Within DFT-r2SCAN, Mg5CuZn (P4/mmm) is found to have an interband ε2 (3 eV) of 5.9 and an interband ε2 (5 eV) of 1.4.
Within r²SCAN+rVV10, C13H7ClF3NO2S (P-1) is found to have a mean electron effective mass of 7.10 m_e.
Within r²SCAN+U shifted to the HSE06 gap, BiNi2BP2O10 (P2_1/m) is found to have a refractive index at 589 nm (at 16° from c) of 1.85, a refractive index at 589 nm (along b) of 1.86 and a refractive index at 589 nm (at 34° from a) of 1.87.
Within DFT-r2SCAN, PbTaSe2 (P-6m2) is found to have an absorption of a small sphere in water (400 to 700 nm) of 14 μm²/μm³ and an absorption of a small sphere in water (700 to 1350 nm) of 7.9 μm²/μm³.
Within DFT-r2SCAN, ZrAu6Ga (C2/m) is found to have an interband ε2 (3 eV) of 17 and an interband ε2 (5 eV) of 7.9.
Within DFT-r2SCAN, Fe6Ni5Zn (Cmmm) is found to have a states at the Fermi level per eV per atom of its element (Fe 3d) of 0.61, a states at the Fermi level per eV per atom of its element (Ni 3d) of 0.44 and a states at the Fermi level per eV per atom of its element (Zn 3d) of 0.024.
Within DFT-r2SCAN, ScCr2Al4 (I4/mmm) is found to have a mean spins within spheres (Cr) of 2.82 μB.
SrCaZnSbAs (Cmc2_1) was studied in r²SCAN+rVV10, where its electron density of states mass equals 1.0 m_e, its effective density of conduction states at 300 K equals 2.6e+19 per cm³, its distance to the next conduction band equals 0.73 eV, its hole mass equals 0.24 m_e, its hole density of states mass equals 0.31 m_e and its effective density of valence states at 300 K equals 4.4e+18 per cm³.